Simulation summary

compound	symmetry	system	theory	remark	density of states within about 0.4 eV of the Fermi level [states/eV per atom]
gamma-pentaniobium trisilicide	-	Cd substituting for Nb (8-fold site), 1 in 20	r2SCAN	-	0.628
In4PdCa	No. 11	neutral In vacancy (next to 6 In), 24-atom cell	LDA	-	0.425
MgSc2Al9	P4/mmm	-	vdW-DF-cx	-	0.381
Cu4PdCa2Ge3	No. 115	-	r2SCAN	-	0.382
CoZrHfSi2	No. 12	neutral Co antisite on the Hf site, 30-atom cell	HISS	doubtful: the cells may be in different spin or electronic states, so their differences needn't come from the stated change	0.268
PtYMg5	No. 63	Zn substituting for Pt, 1 in 6	optB88-vdW	-	0.467
Sr2Pt4CuAl3	P-4m2	neutral Al vacancy (4-fold site), 30-atom cell	r2SCAN+SOC	-	0.387
In5Ag4Au3	No. 8	Cd substituting for In (next to 4 Ag, 2 Au and 3 In), 1 in 15	PBEsol	-	0.265